First-principles data

Calculations on a Si atom (bonded to 4 O at 1.61 to 1.64 Å; 5.7 Å into the amorphous SiO2 from the interface at the N face (000-1) of Al0.25Ga0.75N) in a stack of SiO2 on the polar faces of Al0.25Ga0.75N with PBEsol ΔSCF on HSE06 geometries (remark: atoms' shifts narrowly missed their lab check; one small model of the interface; the frozen core made Si's shifts 12% too large in test molecules) yield a core-level Si 2p binding-energy shift (relative to the mean line inside the amorphous SiO2) of 0.25 eV, an initial-state part of the Si 2p shift (relative to the mean line inside the amorphous SiO2) of 0.28 eV and a final-state (screening) part of the Si 2p shift (relative to the mean line inside the amorphous SiO2) of -0.03 eV. With ωB97X-D3(BJ), we obtain for gaseous WOBr3 (name: tribromooxotungsten) a W-O distance of 1.670 Å, a shortest W-Br distance (center to ligand) of 2.391 Å, a longest W-Br distance (center to ligand) of 2.397 Å, a smallest Br-W-Br angle of 98 degrees, a largest Br-W-Br angle of 112 degrees and a smallest Br-W-O angle of 108 degrees. With optB88-vdW//rev-vdW-DF2, we obtain for Ti(NH2)F4(ads) → Ti(NH)F4(ads) + H(ads) on TiN(100) with mixed N/Ti termination (remark: the same calculation in rev-vdW-DF2 missed its lab check) an activation barrier from the adsorbed reactant of 1.34 eV. With harmonic transition-state theory on rev-vdW-DF2, we obtain for CH3NC(CH2)O* → CH3NC(CH)O* + H* on Ru(10-11) (remark: this method missed its lab check on barriers) a log10 of the forward rate constant in s⁻¹ (200 °C) of 9.0, a log10 of the forward rate constant in s⁻¹ (300 °C) of 9.8, a log10 of the forward rate constant in s⁻¹ (400 °C) of 10.3 and a log10 of the backward rate constant in s⁻¹ (300 °C, per site at unit coverages) of 7.4. With r2SCAN on r2SCAN+rVV10 geometries, we obtain for Zr in place of Hf at the 180° domain wall on (100) in polar orthorhombic (Pca21) HfO2 (with the tetragonal pattern kept and the polar layers in register, charge 0, defect at (0.5, 0, 0.5) of the non-polar parent's cell, one defect per 51 Å² of wall) (remark: not checked against measurements) a size of its energy difference between the two domains of 0.000 eV. Calculations on the gas-phase dissociation SeOCl⁺ → SeO⁺ + Cl with ωB97M-V//ωB97X-D3(BJ) (remark: not checked against measurements) yield a dissociation energy at 0 K of 2.71 eV. With rev-vdW-DF2 on r2SCAN+rVV10 geometries, we obtain for the reaction P-O + H2 → P-H + H-O of one molecule with one P-O bond in phosphosilicate glass (P/Si molar ratio 0.125, simulated as Si32P4O74) (single representative site, bond length 1.55 Å, bond angle 145° at the leaving O, nearest neighbors 4 O for the attacked P and 1 P and 1 Si for the leaving O) (remark: barely checked against measurements; the glass is a bond-switching model; probably about 0.2 eV too low, to judge by coupled cluster on molecules; the highest of 2 saddles; the H passes by way of another atom; a higher saddle may lie on the way) a transition-state energy (relative to the free gas and the empty glass) of 2.17 eV and an activation barrier (from the molecule's lowest state beside the bond) of 1.95 eV. With RPBE on r2SCAN geometries, we obtain for copper impurity atoms dissolved in divanadium nitride (space group P-31m, no. 162) (element-rich limits at μi = μi(pure element) or where a vacancy formation energy reaches zero, other compounds neglected) (remark: the same calculation in r2SCAN missed its lab check) an equilibrium activation energy of diffusion by V vacancies, from its most stable site (V-rich) of 4.85 eV and an equilibrium activation energy of diffusion by V vacancies, from its most stable site (N-rich) of 3.58 eV.